[DFT-HSE06] hexagonal GaN, Fe_Ga–V_N center, charge +3, spin 5/2, about C3v symmetry, nucleus: Ga with 4 N at 1.91 to 2.00 Å and 1 Fe at 2.71 Å, 2.71 Å from the atom with the most spin, mean of 3 alike (remark: the isotropic part lacks core polarization): isotropic hf interaction constant a of ⁶⁹Ga = 1.97 MHz, anisotropic part (A∥ − a_iso)/2 of the ⁶⁹Ga hyperfine interaction = 0.94 MHz